formula  space group  system  theory  result
tetragonal TaMo₂CrN₂ (tantalum molybdenum chromium nitride)  P4mm  point defect Nb(Ta), substitution level 1/4  MS0  near-Fermi-level density of states (DOS, window half-width ≈ 0.4 eV) 0.337 states/eV per atom; spin polarization near the Fermi level 6.23 %; total spin moment m_s of the cell 6.788 μB; maximum local spin moment 2.133 μB
trigonal MoP (molybdenum phosphide)  P3m1  point defect K(Mo), substitution level 1/18  PBEsol  near-Fermi-level density of states (DOS, window half-width ≈ 0.4 eV) 0.405 states/eV per atom
tetragonal TiRh₅As (titanium rhodium arsenide)  P4/mmm  point defect Rh(Ti)[0], 28-atom simulation cell  PBEsol  near-Fermi-level density of states (DOS, window half-width ≈ 0.4 eV) 0.868 states/eV per atom
Ca2AgIn  Fm-3m  Hg substituting for Ag, 1 in 8  HSE06  near-Fermi-level density of states (DOS, window half-width ≈ 0.4 eV) 0.506 states/eV per atom
orthorhombic Ba₂AuCu₃As₄ (barium gold copper arsenide)  C222  -  GAM  near-Fermi-level density of states (DOS, window half-width ≈ 0.4 eV) 0.366 states/eV per atom
cubic Cu₅Sn intermetallic  F4̄3m  point defect V(Cu)[0] (6-fold site), 24-atom simulation cell  HSE12s  near-Fermi-level density of states (DOS, window half-width ≈ 0.4 eV) 0.312 states/eV per atom
orthorhombic Ti₃VIn₂ intermetallic  Amm2  -  AM05  near-Fermi-level density of states (DOS, window half-width ≈ 0.4 eV) 1.155 states/eV per atom; spin polarization near the Fermi level -0.56 %; maximum local spin moment 0.797 μB
RhPtAg  P2/m  -  BEEF-vdW  near-Fermi-level density of states (DOS, window half-width ≈ 0.4 eV) 1.326 states/eV per atom
Ba2Pt8As  Cm  neutral As-on-Pt antisite (next to 1 As), 33-atom cell  SG4  near-Fermi-level density of states (DOS, window half-width ≈ 0.4 eV) 0.560 states/eV per atom
Sc2ZrIr9  P4/mmm  neutral Ir-on-Sc antisite, 24-atom cell  HSE06  near-Fermi-level density of states (DOS, window half-width ≈ 0.4 eV) 0.517 states/eV per atom
HfZr3N2  Cmmm  -  r2SCAN  near-Fermi-level density of states (DOS, window half-width ≈ 0.4 eV) 0.438 states/eV per atom
hexagonal HfNb₂AlC₂ (hafnium niobium aluminum carbide)  P6₃/mmc  -  HSE12s  near-Fermi-level density of states (DOS, window half-width ≈ 0.4 eV) 0.259 states/eV per atom
tetragonal Fe₄Co₄Ni₅ intermetallic  I4/m  -  AM05  near-Fermi-level density of states (DOS, window half-width ≈ 0.4 eV) 0.957 states/eV per atom; spin polarization near the Fermi level -61.02 %; maximum local spin moment 2.701 μB
cubic Rb₂NbCl₆ (rubidium niobium chloride)  Fm3̄m  point defect Ta(Nb), substitution level 1/4  r2SCAN  near-Fermi-level density of states (DOS, window half-width ≈ 0.4 eV) 0.795 states/eV per atom
WC-type MoC  -  -  WC  near-Fermi-level density of states (DOS, window half-width ≈ 0.4 eV) 0.226 states/eV per atom
orthorhombic TiMo₂NbS₈ (titanium molybdenum niobium sulfide)  Imm2  point defect V(S)[0] (site 3 of 4), 24-atom simulation cell  HSE06+D3(BJ)  near-Fermi-level density of states (DOS, window half-width ≈ 0.4 eV) 0.121 states/eV per atom; spin polarization near the Fermi level 26.34 %; total spin moment m_s of the cell 2.116 μB; maximum local spin moment 0.429 μB
tetragonal Sc₂IrO₆ (scandium iridium oxide)  P4₂/mnm  point defect Sc(Ir)[0], 36-atom simulation cell  HSEsol  near-Fermi-level density of states (DOS, window half-width ≈ 0.4 eV) 0.161 states/eV per atom
tetragonal Y₂AgZn₄Al₃ intermetallic  P4̄m2  point defect V(Zn)[0] (site 3 of 3), 30-atom simulation cell  r2SCAN  near-Fermi-level density of states (DOS, window half-width ≈ 0.4 eV) 0.427 states/eV per atom
orthorhombic BaAgPdZn₂ intermetallic  F222  -  HSE06  near-Fermi-level density of states (DOS, window half-width ≈ 0.4 eV) 0.383 states/eV per atom
beta-PdCu  -  -  PBEsol  near-Fermi-level density of states (DOS, window half-width ≈ 0.4 eV) 1.097 states/eV per atom
orthorhombic La₅NiTe₂ (lanthanum nickel telluride)  Pbam  -  PBEsol  near-Fermi-level density of states (DOS, window half-width ≈ 0.4 eV) 1.189 states/eV per atom
trigonal Sr₆RhGa₂ intermetallic  P31m  -  PBEsol  near-Fermi-level density of states (DOS, window half-width ≈ 0.4 eV) 0.761 states/eV per atom
W3VS6Se2  Imm2  P substituting for S (next to 3 W), 1 in 12  r2SCAN  near-Fermi-level density of states (DOS, window half-width ≈ 0.4 eV) 0.406 states/eV per atom
Ca5SbP2  Fmmm  Bi substituting for P, 1 in 8  optB86b-vdW  near-Fermi-level density of states (DOS, window half-width ≈ 0.4 eV) 0.289 states/eV per atom